Simulation summary

Compound & Symmetry & Case & Functional & Theoretical bandgap [eV] \\
\hline
Co$_2$CS & Pmn2$_1$ & lattice fixed to that of Co$_2$CSe & PBE & 0.00 \\